Simulation summary

compound; space group; theory; nearest neighbours (Al–O) [Å]; nearest neighbours (Sc–O) [Å]; nearest neighbours (Y–O) [Å]
monoclinic Y2ScAlO6; #14; r2SCAN; 1.91; 2.08; 2.24